Simulation summary

the Rh vacancy on Al/Rh-terminated CsCl-type RhAl(211) (ideal cut) was studied in RPBE + transition-state theory with r2SCAN vibrations (remark: the same calculation in r2SCAN missed its lab check on pure metals' adatoms; this ideal face wouldn't be stable in equilibrium), where its log10 of the surface-defect hopping diffusivity in cm²/s at 300 °C, transverse to [01-1] equals -23.6. An O atom (bonded to C) of gaseous propionic acid (EtCOOH) (isolated molecule) was studied in r2SCAN+rVV10, where its r(O-C) equals 1.20 Å. Within r2SCAN+rVV10, Pca2_1 Hf0.5Zr0.5O2:(La,Ga) with 6.25% La and 6.25% Ga on the cation sublattice and 3.12% charge-compensating V_O on the O sublattice (σ = 0, one Hf14Zr14La2Ga2O62 SQS supercell, coherent polarization reversal with polar/spacer layer exchange) (remark: this method missed its lab check; real films switch at far lower fields) is found to have an E_c,int from the path's maximum slope, forward direction of 9.3 MV/cm and an intrinsic coercive field from the maximum slope of the switching path, backward of 6.6 MV/cm. Within PBE0-D3(BJ)//ωB97X-D3(BJ), the gas-phase ligand exchange Ru(dmpd)2 + AlH3 → RuH(dmpd) + AlH2(dmpd) (dmpd: 2,4-dimethylpentadienyl) (remark: not checked against measurements) is found to have an enthalpy of reaction at 298 K of 167.3 kJ/mol. Within harmonic transition-state theory on RPBE//rev-vdW-DF2, the elementary step SiClOC(CH3)(CHC(CH3)(O))* → SiOC(CH3)(CHC(CH3)(O))* + Cl* over the Si-terminated NiSi2(111) slab is found to have a log₁₀ of the forward rate constant k_f (s⁻¹) at 200 °C of 5.1, a log₁₀ of the forward rate constant k_f (s⁻¹) at 300 °C of 6.4, a log₁₀ of the forward rate constant k_f (s⁻¹) at 400 °C of 7.4 and a log10 of the backward rate constant in site⁻¹ s⁻¹ at 300 °C and unit coverages of 5.1. Within r2SCAN-D4//ωB97X-D3(BJ), the gas-phase dissociative ionization e⁻ + InMe(NiPr2) → InMe⁺ + NiPr2 + 2 e⁻ (remark: not checked against measurements) is found to have a 0 K thermochemical threshold energy of 8.29 eV. gaseous Ir(cyclo[CH2CH2CHCHCH2CHCHCH])(MeCp) was studied in ωB97X-D3(BJ), where its electric dipole magnitude equals 1.47 D. gaseous Bi(SH)2 (name: bis(sulfanyl)bismuth) was studied in ωB97M-V//ωB97X-D3(BJ), where its Bi 6p contribution to the orbital from which the electron is removed in vertical ionisation equals 76 %, its S 3p contribution to the orbital from which the electron is removed in vertical ionisation equals 20 % and its root-mean-square (RMS) radius of the orbital from which the electron is removed in vertical ionization equals 2.0 Å. Within PBEsol ΔSCF on HSE06 geometries, a Zr atom (bonded to 6 O at 2.01 to 2.29 Å; 2.2 Å from the defect's centre; 3.7 Å into the orthorhombic Hf0.5Zr0.5O2 from the interface) at an O vacancy (charge +1; spin moment 1 μB; 3.0 Å into the orthorhombic Hf0.5Zr0.5O2 from the interface) in a stack of amorphous SiO2 with an orthorhombic Hf0.5Zr0.5O2(100) overlayer (remark: atoms' shifts narrowly missed their lab check; one small model of the interface; the alloy is an ordered stand-in; the mean of any spin-split line; includes a move of the unpaired electrons, which photoemission may not show) is found to have a core-level Zr 3d binding-energy shift (relative to the mean line inside the orthorhombic Hf0.5Zr0.5O2 without the defect) of -0.64 eV. cyclo[CH2CH2CH2CH2CH2CH2] adsorbed on Si-terminated Mo3Si(110) was studied in rev-vdW-DF2 (remark: this method missed its lab check on binding energies), where its harmonic Gibbs free energy of adsorption at 10 Pa and 200 °C equals 0.60 eV, its harmonic Gibbs free energy of adsorption at 10 Pa and 300 °C equals 0.82 eV and its harmonic Gibbs free energy of adsorption at 10 Pa and 400 °C equals 1.05 eV. Within scalar-relativistic LDA, an isolated pair of neutral Ru and Ag atoms (lowest electronic state found, spin-unrestricted) (remark: unlike r2SCAN's) is found to have a difference between the numbers of majority- and minority-spin electrons at 0.7 Å of 1, a difference between the numbers of majority- and minority-spin electrons at 1.5 Å of 1 and a difference between the numbers of majority- and minority-spin electrons at 1.6 Å of 1. Within r2SCAN with semicore states, an O atom (bonded to 1 In, 1 Ga and 1 Zn at 1.81 to 2.07 Å) in amorphous In-Ga-Zn oxide (In:Ga:Zn = 2:2:1) (defect-free, quenched sample 4) (remark: such values missed their lab check; a learned potential made the glass) is found to have a ¹⁷O quadrupole coupling constant (C_Q) of -4.92 MHz. An inhibitor layer of acetic acid (bound by AcOH + NH2* → C2H3O2* + NH3) on amorphous Si3N4 surface with 4.3 NH2 nm⁻² and 4.3 NH nm⁻² (simulation cell cross-section 1.16 nm²) was studied in ωB97M-V//r2SCAN+rVV10 (remark: r2SCAN+rVV10 missed its lab check on layers' densities and losses; one patch of a glass that a learned potential made; the slab has a lower form), where its ΔE per molecule added, θ = 0 → 0.9 nm⁻² equals -0.77 eV, its ΔE per molecule added, θ = 0.9 → 1.7 nm⁻² equals -0.63 eV, its ΔE per molecule added, θ = 1.7 → 2.6 nm⁻² equals -0.52 eV, its ΔE per molecule added, θ = 2.6 → 3.4 nm⁻² equals -0.52 eV and its ΔE per molecule added, θ = 3.4 → 4.3 nm⁻² equals -0.50 eV. Within PBE0-D3(BJ)/SMD//B3LYP-D4, the aqueous scission of the silicon–oxygen bond in SiF3-OSi(OH)3 (a molecular model for SiO2) by HF in the presence of H3O⁺ (3 additional explicit water molecules, 1 M preassociated etchant, associative pathway) (remark: this method missed its lab check) is found to have a Gibbs free energy of association of the separated reactants into the reactant complex at 25 °C of 20.8 kJ/mol, a ΔG‡(TS1) vs. separated reactants (Si–F formation, 25 °C) of 37.0 kJ/mol, a ΔG of the first intermediate (adduct) vs. separated reactants at 25 °C of 19.0 kJ/mol, a relative free energy of TS2 at 25 °C (Si-O bond formation, separated reactants taken as zero) of 47.1 kJ/mol, a G_rel of intermediate 2 (adduct, 25 °C, reference: reactants at infinite separation) of 35.9 kJ/mol and a free energy of the third activated complex (H transfer) relative to the sum of the individual reactant free energies at 25 °C of 37.6 kJ/mol. Within r2SCAN meta-GGA, W on Al's site in NiAl (Pm-3m) (remark: not checked against measurements) is found to have a formation energy relative to the most stable W site in the extreme Ni-rich limit, where a native defect has zero formation energy of 0.00 eV, a formation energy relative to the most stable W site in the extreme Al-rich limit, where a native defect has zero formation energy of 0.57 eV and a formation energy above that of the most favorable W site, for chemical potentials at the middle of their allowed range of 0.00 eV. Within ωB97X-D3(BJ), gaseous GeH2F2⁺ (doublet, cation of: difluorogermane) is found to have a H–Ge–H angle of 100 degrees.